Calculated properties

* FeO₆SbV (P4₂nm): HSE06, on the structure from r2SCAN electronic permittivity 5.45
* B3 magnesium telluride: r2SCAN meta-GGA hydrostatic piezoelectric coefficient 0.0 pC/N, largest piezoelectric shear coefficient 6.3 pC/N, largest coupling of a shear thickness vibration 1.2 %, sensing figure of a clamped film 1.92 GV/m
* C₄Th₅ (R3̄m): r2SCAN meta-GGA density 10.37 g/cm³, energy above competing phases 19 meV/atom, cohesive energy 7.07 eV/atom, states at Fermi level 0.43 per eV per atom
* BeMgS₂ (I4̄2d): r2SCAN meta-GGA shear modulus 36 GPa, Young's modulus 93 GPa
* cobalt(II) metaphosphate (CoP₂O₆) (C2/c): r2SCAN+U bulk modulus 70 GPa
* anilite Cu₇S₄: HSE06 hybrid DFT calculated band gap 0.00 eV; vs experimental value: Cu1.75S (alloy, orthorhombic anilite, Pnma): optical gap = 2.02 eV (direct-gap extrapolation, thermally evaporated film, Tauc plot)
* azane (NH₃) (P2₁2₁2₁): BSE on r2SCAN linear dichroism of the N K edge 2.44 Mb, depth of the N K edge's first peak under the conduction band by the Bethe-Salpeter equation 0.7 eV
* Nd2Co3Al9 (Cmcm), (310) surface, no spin: r2SCAN meta-GGA work function 3.33 eV
* InSSc₂ (R3̄m): r2SCAN with the coupling to phonons Sommerfeld coefficient γ in r2SCAN, with any correction for spin-orbit coupling 6.08 mJ/(mol K²)
* (112̄1) LuNi₅ surface (P6/mmm): r2SCAN meta-GGA work function 4.32 eV
* Ce₂CoSi₂ (C2/m): r2SCAN meta-GGA energy of formation -0.64 eV/atom
* OY₃Zr (Pm3̄m): r2SCAN meta-GGA largest atomic moment 1.22 μB, magnetisation 0.00 T, size of the spin polarisation at Fermi level 0.00 %, lead of parallel spins over the best other order -121 meV per magnetic atom
* F₁₆Mn₇ (R3̄): r2SCAN meta-GGA bulk modulus 72 GPa
* Ni₉O₁₀Zn (P1̄): Boltzmann equation in r2SCAN+U mean width of the phonons, as a share of their frequency, at 300 K by the Boltzmann equation in r2SCAN+U 1.71 %
* Cr₂CsSe₄ (P2/m): r2SCAN meta-GGA volume 28.2 Å³/atom
* CrGaO₃ (R3̄): HSEsol volume 9.4 Å³/atom
* CuLa₂Rh (P2₁/m): Meep, on r2SCAN wire-grid extinction ratio at 193 nm 11.9 dB, wire-grid transmittance at 193 nm 26 %
* Ag₂In₂SeTe₃ (C2): r2SCAN+rVV10 net moment 0.00 μB/atom
* CuGaSSe (I2₁2₁2₁): r2SCAN+rVV10 net moment 0.00 μB/atom
* Bi₂O₆Sr (P3̄1m): HSE06 hybrid DFT lattice thermal conductivity along a at 300 K by the Boltzmann equation in HSE06 7.65 W/(m K), lattice thermal conductivity along b at 300 K by the Boltzmann equation in HSE06 7.65 W/(m K), lattice thermal conductivity along c at 300 K by the Boltzmann equation in HSE06 3.48 W/(m K), free path beyond which half of the heat is carried at 300 K by the Boltzmann equation in HSE06 44.4 nm, mean lattice thermal conductivity with one isotope of each element at 300 K by the Boltzmann equation in HSE06 6.27 W/(m K), share of the heat-carrying phonons' scattering that is by four-phonon collisions at 300 K by the Boltzmann equation in HSE06 6.0 %
* (111) AgSb₂Y surface (P4/nmm): r2SCAN meta-GGA work function 4.26 eV
* ThTl3 (Pm-3m): r2SCAN meta-GGA net moment 0.00 μB/atom
* BaAg2 (Imma): r2SCAN meta-GGA net moment 0.00 μB/atom
* Pd2Te (Pnma): r2SCAN meta-GGA (remark: with spin-orbit coupling) energy above competing phases 33 meV/atom